DFT results

formula & case & functional & remark & BE(Mo 3d5/2) relative to the Fermi edge with single-line experimental calibration [eV] & Mo 3d5/2 CLS relative to the substrate component [eV] \\
\hline
clean Mo(110) surface & surface Mo atom (bonded to 10 Mo, and to F of the adsorbate; level with the adsorbate-free surface's top heavy atom; one of 2 alike) beside intact adsorbed hexafluorobutadiene, adsorbed at a surface density of 0.89 × 10¹⁴ per cm² & PBEsol ΔSCF on r2SCAN+rVV10 geometries & its lab check passed, but had no case like this; at best metastable, as a reacted form is lower & 227.77 & -0.12 \\